{"compound": "AlN", "system": "substitutional Mg on the Al site paired with an Al monovacancy, charge -1, spin 3/2, about Cs symmetry, nucleus: N with 2 Al at 1.83 Å and 1 Mg at 2.02 Å, with the most spin", "method": "HSE06", "principal ¹⁴N hyperfine value (smallest in size) [MHz]": -1.52, "principal ¹⁴N hyperfine value (middle in size) [MHz]": -1.94, "principal ¹⁴N hyperfine value (largest in size) [MHz]": 33.7, "core-polarization part of the isotropic ¹⁴N hyperfine coupling [MHz]": -12.0}